film of face-centered cubic Al(100) on cubic ScPd3(100), coincidence cell 2 / r2SCAN+rVV10 / work of separation 5.06 J/m² / shortest distance across 2.56 Å / contact potential -0.558 eV
orthorhombic Ba2In2O5(100)/cubic KCl(100) / r2SCAN+rVV10 with HSE06 band edges / valence offset (film less substrate) 3.94 eV / conduction offset (film less substrate) -0.477 eV
solid solution of calcium in silver at a temperature of 750 K / r²SCAN / free energy of segregation to grain boundaries -0.431 eV / segregation energy at the deepest site -0.700 eV / volume added per dissolved atom 10.4 Å³
interface of GaSb with Hg0.125Mg0.875Se, (110) orientation, at the in-plane lattice constant of GaSb / HSE06 + SOC / hole barrier from the first layer into the second 2.03 eV / calculated first layer's gap 0.593 eV / calculated second layer's gap 2.40 eV